Relaxed structures from a DFT study of amorphous Ti72C18N10; melt-quenched

They can include metastable forms, forms that only their symmetry keeps from distorting, and reference structures, such as a clean host or a free molecule. Many lattices were held, and may come from another functional. Learned potentials proposed many of the starting structures, and made any amorphous part.

A cell of the glass (25 C, 14 N and 101 Ti atoms), relaxed in PBEsol with its volume free:
140
Lattice="12.3109 0 0 0 12.3109 0 0 0 12.3109" pbc="T T T"
Ti 4.334 2.194 0.045
Ti 11.272 3.125 0.034
N 5.787 10.894 0.233
Ti 9.275 7.907 0.323
C 10.827 11.665 0.372
Ti 6.534 0.44 0.505
C 5.748 3.755 0.539
Ti 11.877 5.8 0.889
Ti 1.616 3.477 0.97
Ti 4.024 4.727 1.021
Ti 2.189 8.818 1.032
Ti 0.189 10.571 0.983
Ti 4.115 11.725 1.057
Ti 6.69 5.533 1.176
C 7.928 1.669 1.285
C 0.231 1.97 1.308
C 10.389 4.477 1.278
N 2.309 10.872 1.316
Ti 9.677 10.399 1.713
C 4.914 1.192 1.789
Ti 1.574 0.375 1.939
Ti 10.978 0.742 1.942
Ti 4.601 7.449 1.982
Ti 9.041 3.164 2.109
Ti 6.356 10.409 2.172
Ti 6.205 2.739 2.336
C 9.533 8.116 2.321
Ti 11.561 8.287 2.339
N 2.896 4.275 2.586
Ti 9.747 5.906 2.626
Ti 2.073 6.244 2.582
Ti 7.463 7.971 2.586
Ti 3.398 2.295 2.817
Ti 11.578 3.49 2.791
Ti 7.973 0.42 2.915
N 2.859 8.146 2.874
Ti 3.497 10.078 3.043
C 6.026 6.477 3.176
C 9.843 11.908 3.26
Ti 5.022 0.03 3.563
Ti 4.682 4.888 3.689
Ti 7.567 5.046 3.67
Ti 11.745 11.136 3.752
N 6.829 11.399 3.942
Ti 11.918 6.32 4.003
Ti 1.281 8.881 3.988
C 9.666 3.918 4.057
Ti 1.713 4.166 4.168
Ti 0.514 1.572 4.31
Ti 10.118 1.461 4.432
C 6.288 3.713 4.378
Ti 9.542 7.778 4.456
C 7.748 8.787 4.499
Ti 8.742 10.705 4.512
Ti 3.81 7.486 4.591
Ti 6.014 9.694 4.831
Ti 2.169 11.874 4.842
Ti 7.912 2.618 5.092
Ti 6.804 7.009 5.233
Ti 5.089 2.349 5.254
C 0.68 10.495 5.397
C 4.314 0.429 5.555
Ti 11.582 3.908 5.569
Ti 6.529 0.027 5.73
Ti 9.061 5.142 5.82
Ti 11.49 9.133 5.842
C 11.515 1.827 5.94
Ti 2.765 2.203 5.916
Ti 0.975 6.434 6.043
Ti 4.11 10.638 5.995
C 1.444 4.172 6.204
N 8.614 7.084 6.274
C 10.03 10.546 6.282
Ti 3.408 5.177 6.408
C 2.93 7.276 6.419
Ti 11.62 12.022 6.374
Ti 6.312 4.438 6.518
Ti 1.87 9.141 6.649
Ti 8.415 9.099 6.58
C 8.245 3.6 6.963
Ti 4.942 8.039 7
Ti 10.468 6.987 7.083
Ti 8.892 12.032 7.142
Ti 0.683 2.209 7.336
Ti 9.957 2.358 7.259
Ti 4.387 0.512 7.682
Ti 7.165 1.943 7.818
Ti 6.265 10.637 7.777
N 2.654 1.557 7.893
Ti 1.59 12.06 7.957
Ti 1.164 4.752 8.135
Ti 7.587 7.02 8.064
Ti 4.081 3.214 8.311
Ti 10.654 4.649 8.34
Ti 10.359 9.959 8.313
N 3.176 5.022 8.491
Ti 2.712 7.05 8.458
N 9.077 1.134 8.597
C 6.043 3.732 8.673
Ti 5.151 5.757 8.699
Ti 0.08 7.828 8.692
C 1.727 9.034 8.736
Ti 3.398 10.268 8.675
C 6.189 0.206 8.799
Ti 7.911 4.512 8.901
Ti 11.001 0.389 9.273
Ti 5.196 8.456 9.598
Ti 7.748 9.365 9.568
Ti 2.652 1.421 9.92
Ti 9.817 7.501 9.922
N 11.196 9.008 9.901
Ti 0.408 10.337 9.889
Ti 8.048 12.179 9.851
C 1.035 0.041 9.985
Ti 9.41 2.588 9.987
Ti 0.085 2.941 9.957
Ti 5.894 1.837 10.077
C 4.062 2.846 10.401
Ti 11.977 5.616 10.445
Ti 2.719 4.417 10.472
Ti 5.359 11.381 10.506
Ti 2.459 8.518 10.64
N 3.927 9.932 10.581
Ti 5.623 4.339 10.835
N 10.967 1.711 10.869
Ti 6.998 7.014 11.061
Ti 10.175 10.448 11.107
Ti 4.332 6.63 11.435
Ti 2.442 11.18 11.446
Ti 12.008 8.229 11.614
C 10.64 6.641 11.661
N 1.138 9.63 11.675
Ti 0.061 0.609 11.805
N 0.643 4.411 11.753
Ti 9.256 5.14 11.895
Ti 7.645 10.241 12.013
Ti 9.43 0.8 12.101
Ti 7.478 2.973 12.066
Ti 1.846 6.208 12.117
Ti 4.967 9.119 12.181

A cell of the glass (25 C, 14 N and 101 Ti atoms), relaxed in PBEsol with its volume free:
140
Lattice="12.2954 0 0 0 12.2954 0 0 0 12.2954" pbc="T T T"
C 3.877 10.728 0.001
Ti 5.847 6.367 0.136
Ti 1.634 10.521 0.061
C 0.265 8.614 0.185
Ti 1.384 3.519 0.251
Ti 10.731 4.528 0.39
C 1.941 5.504 0.385
Ti 9.723 1.907 0.551
Ti 2.307 7.536 0.563
C 4.919 4.576 0.697
Ti 5.976 10.197 0.72
Ti 0.392 0.863 0.833
C 2.41 1.72 0.757
Ti 4.382 2.599 0.875
Ti 8.651 9.108 0.954
Ti 10.712 7.334 1.092
Ti 11.308 10.487 1.057
C 6.731 8.177 1.172
Ti 3.553 0.048 1.297
Ti 6.723 0.914 1.275
Ti 8.102 3.882 1.323
N 9.316 5.76 1.38
Ti 8.867 11.743 1.438
Ti 3.29 5.096 1.87
Ti 0.503 5.625 1.919
N 9.901 3.296 1.996
Ti 4.874 7.533 2.026
Ti 3.465 9.719 1.979
C 7.011 11.143 2.205
Ti 7.754 6.695 2.373
Ti 0.707 8.884 2.437
Ti 5.957 4.539 2.608
Ti 2.163 2.343 2.74
Ti 11.679 2.994 2.739
Ti 1.345 11.664 2.848
N 0.388 1.205 2.89
C 11.829 10.522 3.036
Ti 9.855 5.03 3.062
Ti 6.727 9.137 3.221
N 3.257 11.489 3.217
Ti 11.014 0.113 3.401
Ti 8.876 2.11 3.358
Ti 5.203 11.275 3.453
C 11.764 4.97 3.635
Ti 10.029 9.441 3.569
Ti 2.746 7.146 3.817
C 4.494 8.615 3.764
Ti 5.989 1.998 3.87
Ti 7.912 11.778 4.038
Ti 1.26 4.491 4.318
Ti 11.834 7.066 4.254
C 1.213 8.503 4.411
Ti 5.714 6.609 4.455
Ti 3.872 4.281 4.556
C 5.887 4.129 4.72
Ti 2.745 10.008 4.666
Ti 3.402 0.833 4.843
N 2.406 2.783 4.763
Ti 7.947 4.155 4.845
N 6.452 10.419 4.832
Ti 0.686 1.624 4.923
Ti 8.723 6.931 4.958
Ti 0.073 10.329 4.983
N 11.628 0.088 5.357
Ti 10.711 4.533 5.439
C 2.252 5.787 5.577
Ti 4.978 9.188 5.739
Ti 10.363 1.721 5.841
N 10.625 6.603 5.824
Ti 7.896 9.548 5.879
Ti 9.982 11.375 5.92
Ti 5.872 12.047 5.919
Ti 7.755 1.559 6.334
Ti 1.704 7.878 6.253
Ti 5.154 2.647 6.416
Ti 10.581 8.62 6.367
Ti 2.17 3.785 6.635
Ti 6.397 5.022 6.734
Ti 0.114 5.859 6.743
Ti 3.921 6.386 6.665
N 2.981 9.327 6.686
C 4.231 0.849 6.819
Ti 6.563 7.473 7.122
Ti 3.533 11.225 7.137
Ti 0.234 0.185 7.202
N 9.268 10.058 7.278
Ti 9.547 6.282 7.505
Ti 12.121 2.859 7.625
Ti 9.067 3.576 7.7
Ti 1.137 9.942 7.878
C 0.931 4.576 8.118
Ti 8.074 11.606 8.126
Ti 2.658 1.359 8.182
C 1.955 11.716 8.316
Ti 5.686 0.656 8.426
C 7.877 1.521 8.424
Ti 4.13 4.319 8.397
Ti 3.408 8.627 8.572
Ti 8.625 8.685 8.629
Ti 10.637 10.672 8.623
Ti 10.034 1.205 8.725
Ti 11.808 7.773 8.711
Ti 6.653 3.203 8.826
Ti 1.999 6.244 8.861
Ti 5.909 9.836 9.037
C 9.328 5.06 9.133
C 6.774 7.811 9.137
C 0.655 1.628 9.217
Ti 11.444 4.845 9.198
Ti 7.397 5.753 9.453
Ti 4.966 6.771 9.537
C 12.139 9.677 9.507
Ti 1.735 3.515 9.648
N 6.719 11.728 9.717
Ti 0.498 11.795 9.925
C 5.362 4.574 10.033
Ti 3.131 11.08 9.985
Ti 4.563 2.396 10.239
Ti 10.014 6.653 10.354
C 2.979 7.294 10.453
Ti 1.375 8.695 10.496
Ti 7.67 1.198 10.573
Ti 9.138 3.688 10.673
C 9.764 1.7 10.767
Ti 11.75 2.398 10.788
Ti 8.049 10.704 10.853
Ti 2.184 1.333 11.022
Ti 7.266 8.274 11.096
Ti 10.828 9.166 11.124
Ti 5.323 12.03 11.162
Ti 10.396 12.1 11.246
Ti 3.564 5.173 11.314
Ti 4.149 8.853 11.346
Ti 0.429 6.243 11.394
Ti 6.372 3.796 11.648
C 5.779 1.696 11.807
N 9.353 7.886 11.803
N 12.253 11.612 11.913
Ti 8.363 6.103 12.074
N 9.607 10.564 12.207

A cell of the glass (25 C, 14 N and 101 Ti atoms), relaxed in PBEsol with its volume free:
140
Lattice="12.3339 0 0 0 12.3339 0 0 0 12.3339" pbc="T T T"
Ti 3.638 9.373 0.052
Ti 7.566 4.512 0.154
Ti 0.857 3.694 0.388
Ti 11.22 12.034 0.427
N 3.884 1.874 0.479
C 12.318 10.237 0.542
Ti 7.104 0.405 0.587
C 0.575 1.18 0.559
Ti 3.49 3.831 0.553
Ti 1.108 8.498 0.56
Ti 8.685 7.12 0.662
Ti 4.021 6.651 0.852
Ti 6.041 10.262 1.15
C 1.979 6.812 1.445
Ti 10.808 9.096 1.403
Ti 11.145 2.33 1.471
Ti 12.217 6.168 1.612
C 4.858 8.507 1.643
Ti 2.322 1.377 1.697
C 5.403 12.225 1.737
C 7.886 11.001 1.795
Ti 9.326 0.073 2.186
Ti 7.846 2.543 2.232
C 2.021 3.399 2.192
Ti 5.571 4.658 2.213
Ti 5.087 1.896 2.268
Ti 9.759 4.954 2.363
Ti 1.121 10.417 2.372
Ti 6.451 7.291 2.478
Ti 2.691 5.304 2.747
Ti 2.937 8.203 2.837
Ti 3.836 11.462 2.834
Ti 12.288 0.514 2.909
Ti 8.013 9.469 3.283
Ti 6.714 12.047 3.305
N 6.308 3.225 3.446
Ti 0.23 3.957 3.43
N 11.697 2.243 3.539
N 11.344 5.703 3.474
Ti 10.575 10.46 3.58
C 8.381 1.111 3.659
Ti 5.2 9.422 3.746
Ti 10.394 7.516 3.783
C 2.627 9.967 3.938
Ti 7.751 4.619 3.957
C 0.079 11.147 4.03
Ti 2.742 2.701 4.07
Ti 9.928 2.392 4.285
C 2.857 6.689 4.276
Ti 0.711 6.456 4.38
N 6.538 8.167 4.38
Ti 4.96 6.56 4.505
C 5.152 11.363 4.539
Ti 1.876 12.068 4.583
Ti 0.598 9.322 4.819
Ti 7.256 2.17 5.021
Ti 5.108 3.785 5.021
Ti 9.108 12.148 5.09
Ti 7.91 7.005 5.157
Ti 10.293 5.159 5.25
Ti 4.452 0.82 5.372
N 8.678 3.693 5.458
Ti 0.275 2.002 5.57
C 2.374 1.407 5.658
Ti 2.8 5.166 5.701
C 9.869 7.23 5.812
Ti 3.659 10.456 5.762
Ti 2.9 7.948 5.872
Ti 9.657 9.383 5.88
Ti 11.722 11.648 5.896
Ti 6.664 11.326 6.005
C 10.571 1.156 6.117
Ti 6.092 8.611 6.415
Ti 11.824 7.465 6.544
C 11.664 9.621 6.516
Ti 3.153 2.828 6.928
Ti 0.456 4.577 6.92
Ti 9.593 2.827 6.957
Ti 7.578 4.784 7.013
C 6.868 6.806 7.05
Ti 2.197 0.174 7.361
Ti 4.661 6.264 7.428
Ti 6.291 1.499 7.456
Ti 1.143 9.839 7.621
Ti 8.887 0.258 7.673
Ti 8.855 7.443 7.714
C 2.555 4.675 7.806
C 3.096 10.69 7.779
Ti 11.479 0.909 8.048
Ti 5.046 11.429 8.006
N 7.009 11.96 7.959
Ti 10.481 5.374 8.138
Ti 5.21 3.921 8.211
N 0.003 6.104 8.189
Ti 1.918 6.618 8.318
Ti 3.958 8.902 8.333
Ti 10.66 10.331 8.262
Ti 7.716 10.091 8.436
C 8.898 4.03 8.466
Ti 1.219 2.443 8.799
Ti 11.647 7.813 9.113
Ti 6.502 7.165 9.177
Ti 4.294 1.623 9.278
C 2.29 0.78 9.372
N 12.297 9.785 9.366
N 9.929 6.883 9.497
Ti 7.51 2.895 9.65
Ti 10.197 2.986 9.676
Ti 0.545 11.781 9.677
Ti 2.959 4.306 9.922
Ti 3.17 11.243 9.864
Ti 6.79 0.086 10.005
Ti 0.063 4.815 10.064
Ti 8.706 5.416 10.106
Ti 9.796 0.076 10.162
Ti 1.661 8.998 10.263
N 3.695 9.284 10.345
Ti 3.947 7.248 10.413
Ti 8.684 8.216 10.371
Ti 5.712 9.832 10.54
C 1.254 3.221 10.7
Ti 5.61 5.13 10.876
Ti 11.952 1.817 11.095
N 8.816 3.645 11.133
Ti 11.225 9.85 11.11
C 7.399 6.516 11.194
Ti 2.405 1.602 11.305
C 3.652 5.471 11.513
Ti 11.002 7.021 11.507
Ti 5.534 2.5 11.725
Ti 1.708 6.253 11.693
N 6.441 11.281 11.677
Ti 9.107 1.883 12.047
N 12.22 5.408 12.028
Ti 10.469 4.354 12.148
C 9.732 8.679 12.076
Ti 8.449 10.408 12.148
Ti 6.155 7.801 12.18
Ti 4.55 12.324 12.215
Ti 1.529 11.498 12.279
